Be2PbZnTe4 (P3m1)
functional: PBEsol+U
remark: doubtful
average high-frequency dielectric constant: 9.957
directionally averaged long-wavelength refractive index: 3.155

LiNbIrIn (F-43m)
functional: PBEsol
remark: doubtful
average high-frequency dielectric constant: 25.03
lattice thermal conductivity (κ_xx + κ_yy + κ_zz)/3 at 300 K: 11.00 W/mK
κ_l,avg (300 K, no isotope scattering): 11.04 W/mK
directionally averaged long-wavelength refractive index: 5.003

RbKBr₂F₂ (Cmcm)
functional: r2SCAN
average high-frequency dielectric constant: 2.679
directionally averaged long-wavelength refractive index: 1.637

Cs₄AuBr₃ (Cmmm)
functional: r2SCAN+D4
average high-frequency dielectric constant: 2.715
directionally averaged long-wavelength refractive index: 1.648

Bi₄O₇ (P-1), biaxially strained by +2% in the (001) plane, cell otherwise fixed
functional: PBEsol
remark: doubtful
average high-frequency dielectric constant: 7.120
directionally averaged long-wavelength refractive index: 2.668

ZnTiO₃ (Cmc2₁), uniaxial strain ∥ [010]: +3%, transverse dimensions constant
functional: PBEsol
average high-frequency dielectric constant: 5.986
directionally averaged long-wavelength refractive index: 2.447

Cu4Zn2Si2Se5S3 (P1), +6.75% shear strain between [001] and [100]
functional: r2SCAN
remark: doubtful
average high-frequency dielectric constant: 7.492
directionally averaged long-wavelength refractive index: 2.737

Rb2K2BeAsP (R3m), -1% uniaxial strain along [11-20]
functional: PBEsol
remark: doubtful
average high-frequency dielectric constant: 4.610
directionally averaged long-wavelength refractive index: 2.147

Cd₄Al₃GaAs₄O₄ (P1)
functional: r2SCAN
remark: doubtful
average high-frequency dielectric constant: 7.941
directionally averaged long-wavelength refractive index: 2.818

YSc₃In₂N₆ (P2/m)
functional: PBEsol
remark: doubtful
average high-frequency dielectric constant: 10.30
lattice thermal conductivity (κ_xx + κ_yy + κ_zz)/3 at 300 K: 8.735 W/mK
κ_l,avg (300 K, no isotope scattering): 8.738 W/mK
directionally averaged long-wavelength refractive index: 3.209

In₂Ga₄AlP₇ (Imm2), +1% axial strain in the [100] direction
functional: PBEsol
remark: doubtful
average high-frequency dielectric constant: 10.55
directionally averaged long-wavelength refractive index: 3.248

Y₂C₃N₆ (C2/m), +2.4% biaxial strain parallel to (001)
functional: N12
average high-frequency dielectric constant: 4.295
directionally averaged long-wavelength refractive index: 2.072